First-principles data

oxygen vacancy near the Al2O3/In0.5Ga0.5As(110) interface (0.8 Å into the amorphous Al2O3 from interface 2, the lower (110) face of In0.5Ga0.5As against Al2O3, at a site bonded to 2 Al + 1 Ga) was studied in HSE (remark: one site in one model; one charge is only metastable; the glass itself may hold the carrier; includes a wider rearrangement of the stack; not converged with the cell's size; this method missed its lab check), where its vertical transition level relative to the valence band maximum of In0.5Ga0.5As, q = -1 → -2 equals 1.56 eV, its lattice relaxation energy following the vertical -1 → -2 transition equals 0.47 eV and its ΔQ = (Σ mi ΔR_i²)^½ between charge states -1 and -2 equals 5.2 amu^½ Å.

interstitial H near the interface of pseudomorphic In0.5Ga0.5As on InP(001) (3.4 Å into the InP from interface 1, bonded to 1 P at charge +1, bonded to 1 In at charge -1) was studied in HSE (remark: one site in one model; one charge is only metastable; its depth differs with its charge; this method missed its lab check; includes rebonding), where its vertical transition level relative to the valence band maximum of In0.5Ga0.5As, q = 0 → -1 equals 1.27 eV, its lattice relaxation energy following the vertical 0 → -1 transition equals 0.73 eV and its ΔQ = (Σ mi ΔR_i²)^½ between charge states 0 and -1 equals 7.8 amu^½ Å.

Within HSE, an As vacancy near the interface of pseudomorphic In0.5Al0.5As on In0.5Ga0.5As(001) (6.6 Å into the In0.5Ga0.5As from interface 1, at a site bonded to 2 Ga + 2 In) (remark: one site in one model; one charge is only metastable; the defect moves or rebonds away from this site; not converged with the cell's size; this method missed its lab check) is found to have a vertical transition level relative to the valence band maximum of In0.5Ga0.5As, q = -2 → -3 of 1.23 eV, a lattice relaxation energy following the vertical -2 → -3 transition of 0.25 eV, a vertical transition level relative to the valence band maximum of In0.5Ga0.5As, q = -3 → -2 of 0.77 eV, a lattice relaxation energy following the vertical -3 → -2 transition of 0.22 eV and a ΔQ = (Σ mi ΔR_i²)^½ between charge states -2 and -3 of 5.5 amu^½ Å.